Calculations on P_C (site 2 of 2) in Ge₅C₃ [#25] (8.33% P) with DFT (PBEsol) yield a density of states N(E) averaged over approximately EF ± 0.4 eV of 0.134 states/eV per atom.
Calculations on Ge₂SeS₃ [#5] with DFT (PBEsol) yield a CBM effective mass of 0.68 m₀.
Calculations on a neutral Co vacancy in Co2ZrSi2 [I4/mmm] (25-atom cell) with DFT-LDA yield a density of states N(E) averaged over approximately EF ± 0.4 eV of 0.584 states/eV per atom.
With HSE06@PBE, we obtain for AlBNP [#156] a calculated smallest direct gap of 2.128 eV.